DFT results

1. an isolated pair of neutral Cu and Y atoms, lowest electronic state found, classical scattering by the repulsive part of the potential, by centre-of-mass energy: scalar-relativistic CCSD(T) (remark: not checked against measurements; less sure, as one determinant describes the pair poorly) diffusion cross section at 100 eV 3.84 Å², diffusion cross section at 300 eV 2.41 Å², diffusion cross section at 1000 eV 1.37 Å², diffusion cross section at 3000 eV 0.727 Å²
2. an isolated pair of neutral V and Cu atoms, lowest electronic state found, classical scattering by the repulsive part of the potential, by centre-of-mass energy: scalar-relativistic ωB97M-V (remark: not checked against measurements) diffusion cross section at 100 eV 3.20 Å², diffusion cross section at 300 eV 1.95 Å², diffusion cross section at 1000 eV 1.04 Å², diffusion cross section at 3000 eV 0.542 Å²
3. Al + Ar system (two neutral atoms in free space), CM-frame energies, classical scattering off the repulsive wall of the lowest electronic state found: scalar-relativistic r²SCAN (remark: not checked against measurements) diffusion cross section at 100 eV 3.28 Å², diffusion cross section at 300 eV 1.67 Å², diffusion cross section at 1000 eV 0.736 Å², diffusion cross section at 3000 eV 0.305 Å²
4. Nb + Ag system (two neutral atoms in free space), CM-frame energies, classical scattering off the repulsive wall of the lowest electronic state found: scalar-relativistic LDA (remark: not checked against measurements) diffusion cross section at 100 eV 4.75 Å², diffusion cross section at 300 eV 3.08 Å², diffusion cross section at 1000 eV 1.79 Å², diffusion cross section at 3000 eV 0.966 Å²
5. Ru + Rh system (two neutral atoms in free space), CM-frame energies, classical scattering off the repulsive wall of the lowest electronic state found: scalar-relativistic PBE0 (remark: not checked against measurements) diffusion cross section at 100 eV 4.45 Å², diffusion cross section at 300 eV 3.01 Å², diffusion cross section at 1000 eV 1.79 Å², diffusion cross section at 3000 eV 0.980 Å²
6. Ti + Br system (two neutral atoms in free space), CM-frame energies, classical scattering off the repulsive wall of the lowest electronic state found: scalar-relativistic MP2 (remark: not checked against measurements) diffusion cross section at 100 eV 4.03 Å², diffusion cross section at 300 eV 2.42 Å², diffusion cross section at 1000 eV 1.21 Å²
7. Ni + Tl system (two neutral atoms in free space), CM-frame energies, classical scattering off the repulsive wall of the lowest electronic state found: scalar-relativistic MP2 (remark: not checked against measurements; less sure, as one determinant describes the pair poorly; far from CCSD(T), as second order isn't enough) diffusion cross section at 100 eV 4.68 Å², diffusion cross section at 300 eV 3.00 Å²
8. an isolated pair of neutral Xe and Os atoms, lowest electronic state found, classical scattering by the repulsive part of the potential, by centre-of-mass energy: scalar-relativistic PBE0 (remark: not checked against measurements) diffusion cross section at 100 eV 5.82 Å², diffusion cross section at 300 eV 3.82 Å², diffusion cross section at 1000 eV 2.20 Å², diffusion cross section at 3000 eV 1.24 Å²
9. Si + Ba system (two neutral atoms in free space), CM-frame energies, classical scattering off the repulsive wall of the lowest electronic state found: scalar-relativistic CCSD(T) (remark: not checked against measurements) diffusion cross section at 100 eV 4.71 Å², diffusion cross section at 300 eV 2.68 Å²
10. Co + Hg system (two neutral atoms in free space), CM-frame energies, classical scattering off the repulsive wall of the lowest electronic state found: scalar-relativistic ωB97M-V (remark: not checked against measurements) diffusion cross section at 100 eV 4.65 Å², diffusion cross section at 300 eV 2.91 Å², diffusion cross section at 1000 eV 1.63 Å², diffusion cross section at 3000 eV 0.913 Å²
11. B + Zr system (two neutral atoms in free space), CM-frame energies, classical scattering off the repulsive wall of the lowest electronic state found: scalar-relativistic CCSD(T) (remark: not checked against measurements) diffusion cross section at 100 eV 2.40 Å², diffusion cross section at 300 eV 1.35 Å², diffusion cross section at 1000 eV 0.602 Å², diffusion cross section at 3000 eV 0.252 Å²
12. Kr + Mo system (two neutral atoms in free space), CM-frame energies, classical scattering off the repulsive wall of the lowest electronic state found: scalar-relativistic LDA (remark: not checked against measurements) diffusion cross section at 100 eV 4.82 Å², diffusion cross section at 300 eV 3.02 Å², diffusion cross section at 1000 eV 1.60 Å², diffusion cross section at 3000 eV 0.839 Å²
13. an isolated pair of neutral Si and Sb atoms, lowest electronic state found, classical scattering by the repulsive part of the potential, by centre-of-mass energy: scalar-relativistic PBE0 (remark: not checked against measurements; the basis may hold a barely bound electron too tightly) diffusion cross section at 3000 eV 0.591 Å²
14. Mg + Tc system (two neutral atoms in free space), CM-frame energies, classical scattering off the repulsive wall of the lowest electronic state found: scalar-relativistic PBE0 (remark: not checked against measurements) diffusion cross section at 100 eV 3.60 Å², diffusion cross section at 300 eV 2.08 Å², diffusion cross section at 1000 eV 1.01 Å², diffusion cross section at 3000 eV 0.480 Å²
15. F + Nb system (two neutral atoms in free space), CM-frame energies, classical scattering off the repulsive wall of the lowest electronic state found: scalar-relativistic MP2 (remark: not checked against measurements) diffusion cross section at 100 eV 2.68 Å², diffusion cross section at 300 eV 1.65 Å², diffusion cross section at 1000 eV 0.845 Å²
16. an isolated pair of neutral As atoms, lowest electronic state found, classical scattering by the repulsive part of the potential, by centre-of-mass energy: scalar-relativistic LDA (remark: not checked against measurements) diffusion cross section at 100 eV 3.86 Å², diffusion cross section at 300 eV 2.42 Å², diffusion cross section at 1000 eV 1.36 Å², diffusion cross section at 3000 eV 0.707 Å²